Computed values

## SiMe3(NHSiMe3) adsorbed on bare Cu(111), undissociated, 0.67 molecules/nm²
rev-vdW-DF2 results
remark: the same calculation in r2SCAN+rVV10 missed its lab check
adsorption energy (negative if bound): -0.61 eV

## an isolated pair of neutral Ru and Sb atoms, lowest electronic state found, spin-unrestricted
scalar-relativistic r2SCAN results
expectation value of S² (1.4 Å apart): 0.76
expectation value of S² (1.5 Å apart): 0.75
expectation value of S² (1.6 Å apart): 0.76
expectation value of S² (1.8 Å apart): 0.78
expectation value of S² (2 Å apart): 0.87
expectation value of S² (2.2 Å apart): 1.23

## clean tungsten (110) surface, reaction [C4H10O3P]H* + Hf(MeCp)2Me(OMe) → [C4H10O3P]Hf(MeCp)2(OMe)* + CH4 (Hf(MeCp)2Me(OMe) = methoxo(methyl)bis(methylcyclopentadienyl)hafnium) at a full inhibitor layer of butylphosphonic acid (bound by BuPO3H2 → PC4H10O3* + ½ H2; 5.4 per nm²), less one molecule per cell,, 1.48 nm² periodic slab model
r2SCAN+rVV10 results
remark: not checked against measurements; a spectator ligand has slipped on or left its metal; the reference layer relaxed to a lower form
reaction energy (from the separated reactants to the adsorbed products): 0.47 eV
reaction energy (from the separated reactants to the separated products): 0.35 eV

## a-In–Ga–Zn–O with cation ratio In:Ga:Zn = 3:1:1, 10 O atoms (those within 4 Å of the defect) at an O vacancy (charge 0; the missing O was bonded to 1 In and 3 Zn; nearest metals In at 1.2 Å, Zn at 2.0 Å, Zn at 2.4 Å, Zn at 2.8 Å and Zn at 3.3 Å)
DFT (r2SCAN) results
remark: not checked against measurements; a learned potential made the glass
mean initial-state O 1s binding-energy shift (relative to the same atoms without the defect): -0.05 eV